HSE06 run on Si2N2O (Cmc21), Si vacancy (remark: a lower state of v_Si(+1) may be missing; v_Si can rearrange into a lower defect; shallow levels aren't counted) finished: maximum stable charge = 1 e
HSE06 run on w-aluminum nitride, defect pair of a substitutional scandium impurity at the aluminum site and an aluminum-site vacancy (remark: Sc_Al–v_Al can rearrange into a lower defect; shallow levels aren't counted) finished: maximum stable charge = 1 e, minimum stable charge = -3 e
HSE06 run on bixbyite indium(III) oxide, defect pair of a substitutional zirconium impurity at the indium site and fluorine in an interstitial position (remark: shallow levels aren't counted) finished: maximum stable charge = 1 e, minimum stable charge = 0 e
HSE06 run on diamond-cubic Ge (Fd-3m), interstitial F (remark: shallow levels aren't counted) finished: maximum stable charge = 1 e, minimum stable charge = -1 e